Task: estimate the GGA-PBE result for In$_{2}$GaAlO$_{6}$ [P-6m2] (-0.8% uniaxial strain along [0001]).
Answer: total (electronic + ionic) dielectric constant 11.8